Computed values

Task: estimate the r2SCAN+rVV10 on r2SCAN geometries result for the recoil ejection of HfF3 from the surface of amorphous HfO₂ slab, bare before 15.1 HF per nm² were added (HfF₃ recoiling as a unit along the outward normal, bound to the surface by 3 Hf–F bonds, its Hf initially 1.54 Å below the uppermost atom, 1.19 nm² supercell at 0 K) (remark: not checked against measurements; a learned potential made the glass).
Answer: single-point removal energy of neutral HfF₃ with no geometry optimization 11.33 eV

Task: estimate the r2SCAN+rVV10//rev-vdW-DF2 result for the reaction SiH3N(CH3)2* → SiH2N(CH3)2* + H* on Si-terminated C54-TiSi2(111) precovered with 3.9 (Cp) per nm² (periodic surface cell of 1.82 square nanometres) (remark: the same calculation in rev-vdW-DF2 missed its lab check on clean surfaces' barriers; the layer has a lower arrangement that the search missed; getting through the layer probably has a higher barrier; it binds differently on the clean surface; the clean surface's cell may differ in width).
Answer: change in transition-state energy from the clean surface, with both energies relative to the gas 1.17 eV

Q: What does r2SCAN+rVV10 give for the etch reaction ScF3(s) + CH3CN(g) → ScF3(CH3CN)(g) of bulk ScF3 (Pm-3m)?
A: The overall reaction energy, normalized per atom removed is 2.46 eV.

Task: estimate the TASK result for the Si vacancy near the interface of a SiO₂ layer on 4H-SiC(112̄0) (3.8 Å inside the 4H-SiC as measured from interface 1, site with 4 bonds to C) (remark: one site in one model; the defect moves or rebonds away from this site; the same calculation in HSE06 missed its lab check).
Answer: +2/+1 trap level above the valence band edge of 4H-SiC 0.89 eV, +1/0 trap level above the valence band edge of 4H-SiC 1.81 eV and 0/-1 trap level above the valence band edge of 4H-SiC 0.95 eV